Calculated properties

With r2SCAN, we obtain for Cu3 Pd2 (space group C2/m, No. 12) a minimum palladium–copper bond distance d_min of 2.57 Å.